Simulation summary

formula & system & theory & remark & result \\
\hline
Si_Ni substitutional defect at the coincidence-site interface of NiAl(110) and Ta-terminated WC-structured TaN(0001) & 1 solute per 1.51 nm², 13:20 surface unit cell match, twist angle 16.1°, TaN strain 1.5% and -0.6% & DFT (PBEsol) & the same calculation in r2SCAN missed its lab check; an idealized interface, with no sites tried inside the TaN; the conductor would break within itself first & Rice-Wang change in the work of separation per solute atom (negative if embrittling) (solute on the TaN fracture surface) 0.04 eV \\
substitutional Cl on the Al site at the Σ3 (111)[1$\bar{1}$0] symmetric tilt grain boundary of CsCl-type RuAl & solute coverage of one atom per 0.62 nm² & RPBE & not checked against measurements; the fracture surfaces are metastable & Rice-Wang change in the work of separation per solute atom (negative if embrittling) (solute at its most stable site on either fracture surface) -3.67 eV \\